Computed values

r2SCAN gives CsAgMgTe₂ (space group I-4m2) (in the CsAgCdTe₂ lattice) a calculated electronic band gap of 2.2 eV.

LDA predicts that Zr₂Se (space group P6₃/mmc) (under biaxial strain of +0.5% in the (11-20) plane) has an electronic DOS in a window of about ±0.2 eV centered on the Fermi energy of 0.524 states/eV per atom, a strain energy Es of 0.746 meV/atom and a mean biaxial stress (tension positive) of 1.089 GPa.

r2SCAN gives BaHfSiO₅ (space group C2/c) a calculated electronic band gap of 4.9 eV.

PBEsol gives Ca₂HfSnO₆ (space group C2/m) an effective mass of electrons of 0.53 m0.

AM05 predicts that ScZrRuZn (space group F-43m) (remark: doubtful) has a mean Fermi speed of 3.638 10⁵ m/s.

r2SCAN predicts that In₃BP₂Sb₂ (space group Cm) has a calculated density of 5.323 g/cm3, a mean nearest-neighbor separation of 2.406 Å, a unit-cell edge length a of 13.98 Å, a unit-cell edge length b of 4.078 Å, a lattice parameter c of 7.328 Å and a lattice angle β of the conventional cell of 99.49 degrees.

r2SCAN predicts that C54 TiSi₂ (space group Fddd) (under biaxial strain of +1.6% in the (100) plane) has a resistivity ρ at 300 K of 13 μΩ cm. Experimentally, unstrained TiSi2 (C54, Fddd) has a resistivity of 18 μΩ cm.

r2SCAN predicts that Ti₂CN (space group P-3m1) has an electronic DOS in a window of about ±0.4 eV centered on the Fermi energy of 0.275 states/eV per atom.

PBEsol gives TaW4Mo (space group Cmm2) an E_form of 0.0 eV/atom.

LDA gives Ag₂CdVTe₄ (space group I-42m) a calculated electronic band gap of 0.0 eV.

r2SCAN predicts that RbLiO2 (space group P63/mmc) has a calculated density of 3.667 g/cm3, a mean nearest-neighbor separation of 1.986 Å, a unit-cell edge length a of 3.472 Å, a lattice parameter c of 10.80 Å and a Rb-site bond length averaged over the 6 nearest neighbours of 2.794 Å.

r2SCAN predicts that Hf2CoZnGe2 (space group P3m1) (remark: doubtful) has a resistivity ρ at 300 K of 180 μΩ cm.

HSE06 predicts that NbNi₂Si₂ (space group I4/mmm) has an E_form of -0.6 eV/atom.

SevenNet-l3i5 (machine-learned potential) gives SnSe₂O₆ (space group P2₁/c) (under biaxial strain of +2.4% in the (100) plane) a cell volume per atom of 16 Å^3/atom.

HSE06 gives SrSnBr₆ (space group Fm-3m) a calculated density of 3.156 g/cm3, a mean nearest-neighbor separation of 2.661 Å, a unit-cell edge length a of 11.30 Å and an average distance from the Br site to its first coordination shell of 2.606 Å.

LDA (VWN) gives tetragonal SrCuO₂ (under biaxial strain of +1.6% in the (001) plane) an electronic DOS in a window of about ±0.2 eV centered on the Fermi energy of 0.192 states/eV per atom and a mean Fermi speed of 6.405 10⁵ m/s.